Simulation summary

- CsLiNpO3 (Cmcm, #63): r²SCAN+U modulus of the Np atomic spin moment with SO coupling 2.50 μB
- Na3Mg2IrO6 (C2/m, #12): r2SCAN modulus of the Ir atomic spin moment with SO coupling 0.77 μB, modulus of the O atomic spin moment with SO coupling 0.10 μB
- Bi6SnO12 (R-3, #148): r2SCAN modulus of the O atomic spin moment with SO coupling 0.12 μB, net μ_spin (SOC) 1.84 μB per formula unit
- Ba4InPu3O12 (Im-3m): r2SCAN modulus of the Pu atomic spin moment with SO coupling 3.10 μB, net μ_spin (SOC) 10.52 μB per formula unit
- LaAm2N3 (C2/m, #12): r2SCAN modulus of the N atomic spin moment with SO coupling 0.26 μB, net μ_spin (SOC) 11.64 μB per formula unit
- ScZrCoPt (F-43m, #216): r2SCAN modulus of the Co atomic spin moment with SO coupling 1.69 μB
- MnCoPt6 (P4/mmm): r2SCAN modulus of the Mn atomic spin moment with SO coupling 4.11 μB, modulus of the Co atomic spin moment with SO coupling 2.33 μB
- Mn3Pd2Pt3 (Cmmm, #65): r2SCAN modulus of the Mn atomic spin moment with SO coupling 4.06 μB, modulus of the Pt atomic spin moment with SO coupling 0.10 μB, net μ_spin (SOC) 4.27 μB per formula unit
- Sr2YSnO6 (P21/c, #14): r2SCAN modulus of the O atomic spin moment with SO coupling 0.16 μB, net μ_spin (SOC) 1.00 μB per formula unit
- Fr2Np2S5 (Cmce): r²SCAN+rVV10 modulus of the Np atomic spin moment with SO coupling 2.80 μB, net μ_spin (SOC) 5.74 μB per formula unit
- Sr3Rh4Bi4 (I-43m): r²SCAN+rVV10 modulus of the Rh atomic spin moment with SO coupling 0.34 μB, net μ_spin (SOC) 1.68 μB per formula unit
- BaFeOsP2 (I-4m2, #119): r2SCAN modulus of the Fe atomic spin moment with SO coupling 2.01 μB
- Ac3Cu2MnO9 (P-3m1, #164): r²SCAN+U modulus of the Cu atomic spin moment with SO coupling 0.75 μB, modulus of the Mn atomic spin moment with SO coupling 2.69 μB
- Yb5Si3O12S (P63/m, #176): r2SCAN modulus of the Yb atomic spin moment with SO coupling 0.65 μB, net μ_spin (SOC) 3.31 μB per formula unit
- Gd2H2IBr3 (P3m1, #156): r²SCAN+rVV10 modulus of the Gd atomic spin moment with SO coupling 6.84 μB
- Ba6NpO8 (Fm-3m, #225): r²SCAN+U modulus of the Np atomic spin moment with SO coupling 2.50 μB, net μ_spin (SOC) 2.86 μB per formula unit
- Rb4Pu3ZrS8 (R-3m, #166): r²SCAN+rVV10 modulus of the Pu atomic spin moment with SO coupling 4.64 μB, modulus of the Zr atomic spin moment with SO coupling 0.24 μB, net μ_spin (SOC) 15.53 μB per formula unit
- Fe2ScOsO8 (Cmmm, #65): r²SCAN+U modulus of the Fe atomic spin moment with SO coupling 3.86 μB, modulus of the Os atomic spin moment with SO coupling 0.36 μB
- SrUN2 (R-3m, #166): r2SCAN modulus of the U atomic spin moment with SO coupling 1.27 μB
- Fr2MnBr4 (P21/m): r²SCAN+U+rVV10 modulus of the Mn atomic spin moment with SO coupling 4.39 μB
- Na3PaF7 (Cm, #8): r2SCAN modulus of the Pa atomic spin moment with SO coupling 0.72 μB, net μ_spin (SOC) 0.94 μB per formula unit
- TaFeCoNi (Pmmm, #47): r2SCAN modulus of the Ta atomic spin moment with SO coupling 0.39 μB, modulus of the Fe atomic spin moment with SO coupling 2.07 μB, modulus of the Co atomic spin moment with SO coupling 0.70 μB, net μ_spin (SOC) 1.91 μB per formula unit
- LiCuUS4 (Imm2, #44): r2SCAN modulus of the Cu atomic spin moment with SO coupling 0.36 μB, modulus of the U atomic spin moment with SO coupling 1.11 μB
- Tl2Cd3PuF12 (R-3m, #166): r²SCAN+U modulus of the Pu atomic spin moment with SO coupling 3.34 μB, net μ_spin (SOC) 3.84 μB per formula unit
- AlSnIrO6 (P-31c, #163): r2SCAN modulus of the Ir atomic spin moment with SO coupling 0.64 μB
- Mn2HfSe6 (C2/m, #12): r²SCAN+rVV10 modulus of the Mn atomic spin moment with SO coupling 3.23 μB
- Sr2PbNiO5 (Cmc21): r²SCAN+U modulus of the Ni atomic spin moment with SO coupling 1.62 μB
- K2PaV2O7 (C2/m): r²SCAN+U modulus of the V atomic spin moment with SO coupling 1.06 μB, net μ_spin (SOC) 2.99 μB per formula unit
- RbTl2MnI6 (P1, #1): r²SCAN+U+rVV10 modulus of the Mn atomic spin moment with SO coupling 4.53 μB, net μ_spin (SOC) 4.11 μB per formula unit
- Pt2NiAl (Fm-3m): r2SCAN modulus of the Ni atomic spin moment with SO coupling 0.50 μB, net μ_spin (SOC) 0.41 μB per formula unit
- Mn2AsTe (P-6m2, #187): r2SCAN modulus of the Mn atomic spin moment with SO coupling 4.04 μB
- ScHfNiIr (F-43m, #216): r2SCAN modulus of the Ni atomic spin moment with SO coupling 0.45 μB